DFT results

Compound & Symmetry & System & Method & Calculated electronic band gap [eV] \\
\hline
TiGeO4 & Cmmm & +0.5% biaxial strain in the (010) plane & GW (G₀W₀@PBE) & 2.8 \\